Simulation summary

1. LaRu4Cu3O12 (Im-3, #204), F(O) center, on 1 of 24 sublattice sites: SG4 density of states within about 0.4 eV of the Fermi energy 0.787 states/eV per atom
2. HfZrTiTe6 (Cm, #8): LDA density of states within about 0.4 eV of the Fermi energy 0.431 states/eV per atom
3. Hf6InAl (P4/mmm, #123), Cd(Al) center, on 1 of 4 sublattice sites: GGA-PBEsol density of states within about 0.4 eV of the Fermi energy 0.786 states/eV per atom
4. Zr5Si3 (P-31m, #162): HSE density of states within about 0.4 eV of the Fermi energy 0.365 states/eV per atom
5. La2Pt4AlSi3 (C222, #21), Ge(Si) center (4-fold site), on 1 of 9 sublattice sites: r2SCAN+rVV10 density of states within about 0.4 eV of the Fermi energy 0.488 states/eV per atom
6. Y2HfN3 (P-3m1), neutral Y-on-Hf antisite, 24-atom cell: HSEsol density of states within about 0.4 eV of the Fermi energy 0.129 states/eV per atom
7. La5GeSe4 (I4/m, #87), H(i)^{×} center, 30-atom simulation cell: r2SCAN+rVV10+SOC density of states within about 0.4 eV of the Fermi energy 0.442 states/eV per atom
8. Hf2Ta2SSe7 (P3m1, #156), Sc(Ta) center (next to 3 S and 3 Se), on 1 of 6 sublattice sites: r2SCAN+D3(BJ) density of states within about 0.4 eV of the Fermi energy 0.318 states/eV per atom
9. Ir4W4PO19 (Cm, #8): GGA-PBEsol density of states within about 0.4 eV of the Fermi energy 0.293 states/eV per atom
10. Sr2CaPt6PdB2 (P-1, #2), Va(Sr)^{×} center, 36-atom simulation cell: v2-sregTM density of states within about 0.4 eV of the Fermi energy 0.298 states/eV per atom
11. TiW (Pmmn, #59), Va(W)^{×} center (next to 4 Ti and 4 W), 32-atom simulation cell: GGA-PBEsol density of states within about 0.4 eV of the Fermi energy 1.186 states/eV per atom
12. Y3Co2Sn3 (P-1, #2), Bi(Sn) center (3-fold site), on 1 of 12 sublattice sites: v2-sregTM density of states within about 0.4 eV of the Fermi energy 0.679 states/eV per atom
13. V5RuSi2 (P-4m2, #115): r2SCAN+rVV10 density of states within about 0.4 eV of the Fermi energy 0.546 states/eV per atom
14. La5Ru2Au (Fmmm, #69), Va(Ru)^{×} center, 32-atom simulation cell: HSE density of states within about 0.4 eV of the Fermi energy 0.823 states/eV per atom
15. ScTiNi (P-62m, #189), Mg(Sc) center, on 1 of 9 sublattice sites: HISS density of states within about 0.4 eV of the Fermi energy 0.470 states/eV per atom
16. YSc3Zn8 (P3m1, #156): r²SCAN density of states within about 0.4 eV of the Fermi energy 0.722 states/eV per atom